Simulation summary

With r²SCAN, we obtain for B trapped at a vacancy of Al in Ni2Al3 (space group P-3m1) (the lowest of the inequivalent Al sites) (remark: not checked against measurements; the lowest interstitial has a host atom off its site, which may take a high barrier to reach; in the undisturbed crystal it would dissolve less, bind to vacancies more strongly and perhaps move faster) a common logarithm of the vacancy content per matrix atom that puts half of the B in B–vacancy complexes at 100 °C of -38.4, a common logarithm of the vacancy content per matrix atom that puts half of the B in B–vacancy complexes at 400 °C of -21.3 and a common logarithm of the vacancy content per matrix atom that puts half of the B in B–vacancy complexes at 800 °C of -13.3.